Within DFT (r2SCAN), a (0 4 1) slab of orthorhombic Mn2Pt5Ga in Pbam, orthorhombic is found to have a vacuum work function of 5.0 eV.
tetragonal MgHgSn2As4 in I-4, tetragonal was studied in a fit to the RPA's screening (on r²SCAN's bands), where its screening wavenumber equals 1.14 Å⁻¹.
orthorhombic GdGaO3 in Pnma, orthorhombic was studied in DFT (r2SCAN), where its maximum atomic magnetic moment μ_max equals 6.86 Bohr magnetons, its μ_0M_s equals 0.00 T and its energy change from FM to the most stable non-FM ordering equals -2 meV per magnetic atom.
triclinic Ca32Ti7MoN32 in P1, triclinic was studied in DFT (PBEsol), where its incompressibility equals 92 GPa.
Within DFT (r2SCAN), the (100) surface of CuHg2Te3 in Imm2 is found to have a specific surface energy of 0.3 J m-2.
Within DFT (r2SCAN), a (3 0 -1) slab of monoclinic HfTa3N6 in P21/m, monoclinic is found to have a vacuum work function of 4.8 eV.
Within r²SCAN+rVV10, hexagonal Ta3SiS6 in P63/mcm, hexagonal (no spin) is found to have a density of 7.02 g/cc, a cohesive energy per atom of 5.88 eV atom⁻¹ and a DOS at the Fermi level of 0.24 per eV per atom.
orthorhombic Pd3Cu13 in Amm2, orthorhombic was studied in DFT (r2SCAN), where its formation energy per atom equals -0.1 eV atom⁻¹.
Within DFT (r2SCAN), a (21-31) slab of rhombohedral Gd3InO6 in R-3, rhombohedral is found to have a specific surface energy of 1.2 J m-2.
A (0 2 1) slab of orthorhombic Nb2O5 in Cmcm, orthorhombic was studied in DFT (r2SCAN), where its specific surface energy equals 0.5 J m-2.
Within r²SCANh, monoclinic NaSmCoWO6 in P21, monoclinic (remark: 4f levels left out) is found to have an electronic band gap (r2SCANh hybrid meta-GGA) of 2.76 eV and an offset of the lowest direct bandgap above the fundamental bandgap with the r2SCANh hybrid functional of 0.03 eV.
Within r²SCAN+rVV10, a neutral vacancy on the tellurium sublattice (V_Te) in monoclinic Sc2GeTe4 in C2/m, monoclinic is found to have a ΔM_tot per vacancy of 0.00 Bohr magnetons.
monoclinic Cs2Li2P2Se6 in C2/m, monoclinic was studied in DFT (r2SCAN), where its formation energy per atom equals -0.9 eV atom⁻¹.
Ba2InNbO6 in Fm-3m was studied in hybrid DFT (HSE06), where its calculated minimum direct energy gap equals 5.25 eV, its calculated E_g (with SOC) equals 5.20 eV, its density equals 6.76 g/cc and its decomposition energy (negative if stable) equals -55 meV per atom.
Within DFT (r2SCAN), dilute-limit F incorporation in orthorhombic HfTi4N6 in Cmcm, orthorhombic is found to have an enthalpy of solution of F substituting for N of -2.92 eV, a solution energy of F on the N site at saturation of 1.25 eV and a volume change per F atom substituting for N of 1.1 Å3.
tetragonal Ag2InGaSe4 in I-4, tetragonal was studied in DFT (r2SCAN), where its formation energy per atom equals -0.5 eV atom⁻¹.
Within DFT (r2SCAN), HfTaN3 in Pnma is found to have an incompressibility of 293 GPa.
Within r²SCAN+rVV10, a (01-15) slab of rhombohedral Bi2SbTe in R-3m, rhombohedral is found to have a vacuum work function of 4.4 eV.
Within DFT (r2SCAN), rhombohedral Mn3Co4Ga in R-3m, rhombohedral is found to have a maximum atomic magnetic moment μ_max of 3.25 Bohr magnetons, a μ_0M_s of 0.00 T, a magnitude of the spin polarization at the Fermi level of 0.00 % and an energy change from FM to the most stable non-FM ordering of -16 meV per magnetic atom.
tetragonal TiSnO4 in P-421m, tetragonal was studied in hybrid DFT (HSE06), where its calculated band gap equals 3.5 eV.
trigonal WMo2O8 in P-3m1, trigonal was studied in r²SCAN+rVV10, where its density equals 5.05 g/cc, its decomposition energy (negative if stable) equals 135 meV per atom, its cohesive energy per atom equals 6.00 eV atom⁻¹ and its DOS at the Fermi level equals 0.24 per eV per atom.
Within DFT (r2SCAN), rhombohedral Na8ZrO6 in R-3, rhombohedral is found to have a magnetic moment per atom of 0.0 μ_B/atom.
orthorhombic Mn2Pd3 in Cmmm, orthorhombic was studied in DFT (r2SCAN), where its density equals 9.60 g/cc, its decomposition energy (negative if stable) equals 13 meV per atom, its cohesive energy per atom equals 4.23 eV atom⁻¹ and its DOS at the Fermi level equals 0.34 per eV per atom.
Within DFT (r2SCAN), tetragonal PbCu3S4 in I-42m, tetragonal is found to have a magnetic moment per atom of 0.0 μ_B/atom.